compound; case; method; remark; result
O(2×2)/Ru(0001) surface with hcp-site O at 1/4 ML coverage; "Ru atom (in O2Ru; bonded to 2 O, and to 2 Ru of the surface) of reacted RuO4 (split into O2Ru (on Ru) and 2 × O (on Ru)), surface coverage 0.99 nm⁻²"; RPBE ΔSCF on r2SCAN+rVV10 geometries; "its lab check passed, but had no case like this; other products may be lower; less sure for a transition metal in a compound"; "Ru 3d5/2 binding energy (referenced to the Fermi level, calibrated to one measured line) 281.02 eV; XPS chemical shift of Ru 3d5/2 from the substrate component 1.03 eV"
bare RuAl(110); "surface Ru atom (bonded to 6 Al and 4 Ru, and to C of the adsorbate; 0.1 Å above the adsorbate-free surface's top heavy atom) beside reacted GaMe3 (split into CH3Ga (on Ru), CH3 (on Ru) and CH3 (on Al and Ru)), coverage 1.00 per nm²"; r2SCAN ΔSCF on r2SCAN+rVV10 geometries; "its lab check passed, but had no case like this; its calibration, in a metal, may not carry over; other products may be lower"; Ru 3d5/2 binding energy (referenced to the Fermi level, calibrated to one measured line) 278.79 eV